B-site Hg (site 2 of 8) in B₁₂GeC₂ (Cm) (1 of 24 replaced) was studied in rev-vdW-DF2, where its calculated widest gap near the Fermi level equals 0.904 eV and its calculated gap between filled and empty levels equals 0.000 eV.
Within PBE0+D3(BJ)-ATM, a sheet of Cu2SO4 (Fddd) (2 layers) is found to have a calculated band gap of 4.09 eV.
AuAgMg₂ (P4/mmm) was studied in LDA, where its bulk modulus equals 93 GPa.
Cd substituting for Ga (site 2 of 3) in In2Ga3AlN6 (P3m1) (16.7% Cd) was studied in revPBE (remark: doubtful), where its net spin moment of the cell equals 0.451 μB and its largest spin moment on one atom equals 0.154 μB.